crystal & symmetry & system & method & remark & interstitial Ar–vacancy binding energy without zero-point correction (positive = attractive) [eV] & Ar–vacancy binding energy (relative to interstitial Ar, positive for attraction, with r2SCAN ZPE correction) [eV] \\
\hline
Ti5Si3 & P63/mcm & Ar trapped at a vacancy of Si, Ar next to 8 Ti & RPBE on rescaled r2SCAN geometries & not checked against measurements & 0.87 & 0.89 \\